Simulation summary

crystal	symmetry	theory	result
Nb7Ir6	R-3m	r2SCAN	permittivity at 633 nm (ε1) 0.44; permittivity at 633 nm (ε2) 36
Sr3NbO6	P21/c	r2SCAN	bulk over shear modulus 2.35; longitudinal sound speed 5.78 km/s; transverse sound speed 3.01 km/s; mean sound speed 3.37 km/s; Debye temperature 405 K; minimum lattice thermal conductivity 1.1 W/(m K)